[r2SCAN+rVV10] TiSiC₂ (P3m1), (0001)-plane biaxial strain: +1.5%, cell clamped out of plane: m_h* (harmonic average over directions) = 0.399 m_0, strain energy per atom = 7.256 meV atom⁻¹, half-trace of the in-plane stress tensor (compression negative) = 6.742 GPa
[DFT-PBEsol] Li₈GeO₆ (P6₃cm), uniaxial [1-100] strain of +1%: m_h* (harmonic average over directions) = 2.201 m_0, strain energy per atom = 0.341 meV atom⁻¹, uniaxial stress σ (positive in tension) = 1.198 GPa